DFT results

Compound, Space group, Case, Functional, Atomic volume [Å3/atom]
In4Sn, "C2/m, #12", +1.5% equibiaxial strain in (001), hybrid DFT (HSE06), 27.4